Simulation summary

compound	case	method	remark	result
amorphous indium gallium oxide with an atomic In:Ga ratio of 3:1	O atom (bonded to 4 In at 2.11 to 2.19 Å), defect-free, quenched sample 4	DFT-r2SCAN	such values missed their lab check; a learned potential made the glass	C_Q (e²qQ/h) of ¹⁷O -1.07 MHz; quadrupole asymmetry parameter η 0.76
amorphous indium gallium oxide with an atomic In:Ga ratio of 1:1	O atom (bonded to 2 In and 2 Ga; 3.32 Å from the defect) at interstitial H (charge +1; as a hydroxyl; nearest metals Ga at 2.4 Å, In at 2.7 Å, In at 2.8 Å, Ga at 3.1 Å and Ga at 3.3 Å)	DFT-r2SCAN	such values missed their lab check; a learned potential made the glass	C_Q (e²qQ/h) of ¹⁷O -3.30 MHz; quadrupole asymmetry parameter η 0.36
amorphous gallium zinc oxide with an atomic Ga:Zn ratio of 1:5	O atom (bonded to 1 Ga and 2 Zn at 1.80 to 1.91 Å), defect-free, quenched sample 1	r²SCAN with semicore states	such values missed their lab check; a learned potential made the glass; the sign means little, as η is near 1	C_Q (e²qQ/h) of ¹⁷O -2.50 MHz
non-crystalline In–Ga–Zn oxide with [In]:[Ga]:[Zn] = 3:1:2	O atom (bonded to 4 In and 1 Zn; to 3 In and 1 Zn without the defect; 3.89 Å from the defect) at an O vacancy holding one H (charge +1; as H on metal; the missing O was bonded to 3 In and 1 Ga; nearest metals In at 2.0 Å, In at 2.2 Å, In at 2.3 Å, Ga at 2.8 Å and Zn at 3.2 Å)	LAK on r²SCAN geometries	such values missed their lab check; a learned potential made the glass; the sign means little, as η is near 1	C_Q (e²qQ/h) of ¹⁷O -1.51 MHz